Q: What does DFT-r2SCAN give for the point defect P_{Si} in β-silicon nitride (charge -1, atom: P with 3 N at 1.72 to 1.77 Å, part of the defect)?
A: The QTAIM atomic charge of P in the ground state is 1.98 e.

Q: What does r²SCAN (VASP) give for substitutional P on the Si site at the (4,4) quadruple Shockley stacking fault on the (0001) plane in silicon carbide [P63mc, #186] (4H, Zhdanov sequence towards the Si face, q = +1)?
A: The net atomic charge of P from Bader analysis, site nearest the fault plane is 2.1 e, the closest phosphorus–carbon contact at the position nearest the plane of the fault is 1.820 Å, the off-center displacement of P at the site closest to the fault plane is 0.00 Å, the net atomic charge of P from Bader analysis, far from the fault is 2.1 e, the smallest phosphorus–carbon separation well away from the fault is 1.817 Å and the distance of the P atom from its ideal site in the bulk-like region far from the fault is 0.00 Å.

Q: What does DFT-r2SCAN give for migration of the P interstitial in ruthenium [P63/mmc, #194] (highest TS for [001] diffusion, P–Ru coordination number 3)?
A: The Bader charge on P is 0.60 e and the Bader atomic volume of phosphorus is 8.9 Å^3.

Task: estimate the r²SCAN on r²SCAN+rVV10 geometries result for a P atom (in F4P; bonded to 4 F, and to O of the surface) of reacted PF5 (split into F4HOP (with OH from the slab, with no bond to the surface) and F (on Si)) on α-cristobalite SiO2(101) slab with single (Q3) silanols at a coverage of 4.9 nm⁻² (surface coverage 0.61 nm⁻²) (remark: other products may be lower).
Answer: Q_Bader of P (ground state) 3.86 e, QTAIM charge of P in the presence of the core hole, including the hole's charge 3.71 e and number of electrons gained by the adsorbate on core-hole formation from Bader analysis, which overestimates the charge transfer 0.36

Q: What does DFT-r2SCAN give for the point defect Cl_{P} in zincblende indium phosphide (charge +2, atom: P with 4 In at 2.51 to 2.59 Å, 4.2 Å from the defect)?
A: The QTAIM atomic charge of P in the ground state is -0.81 e and the defect-induced change in the Bader charge on phosphorus is 0.01 e.

Q: What does DFT-r2SCAN give for P_{N}–As_{N} in hexagonal gallium nitride (charge +2, atom: P with 4 Ga at 2.26 to 2.48 Å and 1 As at 2.46 Å, part of the defect)?
A: The QTAIM atomic charge of P in the ground state is -0.83 e.

Task: estimate the DFT-r2SCAN result for migration of the P interstitial in nickel monoaluminide [Pm-3m, #221] (highest-energy transition state of 3D migration, P with 6 Ni and 3 Al neighbors, host Al off-site).
Answer: Bader charge on P -1.48 e and Bader atomic volume of phosphorus 16.3 Å^3

Task: estimate the DFT-r2SCAN result for P on O's site in alpha-Al2O3 [R-3c] (charge -1, atom: P with 4 Al at 2.09 to 2.16 Å, part of the defect).
Answer: QTAIM atomic charge of P in the ground state -2.13 e

Task: estimate the DFT-r2SCAN result for P_Ir at the ISF on the (111) plane in iridium [Fm-3m, #225].
Answer: net atomic charge of P from Bader analysis, site nearest the fault plane 0.19 e, d_min(P–X) at the site nearest the fault plane, X = any neighboring atom 2.383 Å, net atomic charge of P from Bader analysis, far from the fault 0.16 e, nearest-neighbor distance of P far from the fault 2.425 Å and V_rel (far from the fault) -0.1 Å^3

Task: estimate the DFT-r2SCAN result for the point defect P_{i} in rhodium [Fm-3m, #225] (lowest-energy site, P coordinated by 6 Rh).
Answer: Bader charge on P 0.55 e and Bader atomic volume of phosphorus 8.8 Å^3

Task: estimate the DFT-r2SCAN result for P bound to the Al vacancy in scandium trialuminide [Pm-3m, #221] (P coordinated by 4 Sc and 8 Al).
Answer: Bader charge on P -1.66 e and Bader atomic volume of phosphorus 24.1 Å^3

Task: estimate the DFT-r2SCAN result for the point defect H_{i} in zincblende gallium phosphide [F-43m, #216] (q = +1).
Answer: atoms-in-molecules (AIM) charge of one phosphorus atom 1.4 Å from the defect's center -0.08 e, atoms-in-molecules (AIM) charge of one gallium atom 1.9 Å from the defect's center 0.78 e, mean QTAIM charge q(Ga) of 3 atoms 3.0 Å from the centre of the defect 0.80 e, mean QTAIM charge q(P) of 3 atoms 3.1 Å from the centre of the defect -0.79 e, mean QTAIM charge q(P) of 6 atoms 4.0 Å from the centre of the defect -0.79 e and mean QTAIM charge q(Ga) of 3 atoms 4.1 Å from the centre of the defect 0.80 e

Q: What does DFT-r2SCAN give for P trapped at a vacancy of Si in NiSi [Pnma] (P next to 6 Ni and 2 Si)?
A: The Bader charge on P is -0.30 e and the Bader atomic volume of phosphorus is 13.9 Å^3.

Task: estimate the r²SCAN on r²SCAN+rVV10 geometries result for a P atom (bonded to 3 H, and to Cu of the surface) of intact adsorbed PH3 on bare Cu(111) slab (surface coverage 1.14 nm⁻²).
Answer: Q_Bader of P (ground state) 1.54 e, QTAIM charge of P in the presence of the core hole, including the hole's charge 0.30 e and number of electrons gained by the adsorbate on core-hole formation from Bader analysis, which overestimates the charge transfer 0.70

Task: estimate the r²SCAN (VASP) result for P_Ge at the ISF on the (111) plane in germanium [Fd-3m, #227] (0 charge state, its own carrier present, heavy-doping regime).
Answer: net atomic charge of P from Bader analysis, site nearest the fault plane -0.6 e, closest phosphorus–germanium contact at the position nearest the plane of the fault 2.428 Å, off-center displacement of P at the site closest to the fault plane 0.01 Å, net atomic charge of P from Bader analysis, far from the fault -0.6 e, smallest phosphorus–germanium separation well away from the fault 2.431 Å and distance of the P atom from its ideal site in the bulk-like region far from the fault 0.00 Å

Task: estimate the DFT-r2SCAN result for P_{Se}–Cl_{Se} in 2H-tungsten diselenide [P63/mmc, #194] (2H polytype, at the measured lattice, charge 0, atom: P with 3 W at 2.43 Å, part of the defect).
Answer: QTAIM atomic charge of P in the ground state -0.56 e

Task: estimate the DFT-r2SCAN result for an extra P atom in amorphous Ti42C17N41 (relaxed from the largest voids, mean over sites) (remark: a learned potential made the glass).
Answer: Bader charge of P at the transition state of the easiest hop 0.02 e, V_B(P) at the TS of the lowest-E_a hop 17.5 Å^3, magnetic moment on P at the transition state for the lowest-energy-barrier hop 0.0 Bohr magnetons and distance from P to its nearest atom at the easiest hop's saddle 1.87 Å

Q: What does DFT-r2SCAN give for P on O's site at the inversion domain boundary of the type IDB* on (10-10) in ZnO [P63mc] (charge -1)?
A: The net atomic charge of P from Bader analysis, site nearest the fault plane is -1.04 e, the d_min(P–X) at the site nearest the fault plane, X = any neighboring atom is 2.204 Å, the net atomic charge of P from Bader analysis, far from the fault is -0.99 e and the nearest-neighbor distance of P far from the fault is 2.206 Å.